Ba3MgSn3 (space group C2/m) was studied in r2SCAN meta-GGA, where its elastic constant C$_{46}$ equals 0.4 GPa.

Within r2SCAN meta-GGA, LaPd$_{7}$Zn$_{5}$ (space group Imm2) is found to have a C$_{abs}$/V of a small sphere in water (400–700 nm) of 17 μm²/μm³ and a C$_{abs}$/V of a small sphere in water (700–1350 nm) of 5.5 μm²/μm³.